DFT results

According to PET-MAD-S 1.6 (machine-learned potential), ordered Mg0.25Zn0.75Se0.25Te0.75 (No. 160) has a volume of 28.1 Å³/atom.
According to rVV10, AlB2-type scandium diboride (No. 191) (uniaxial [0001] strain of +3%) (remark: without LO-TO splitting) has a top optical phonon of 751 cm-1.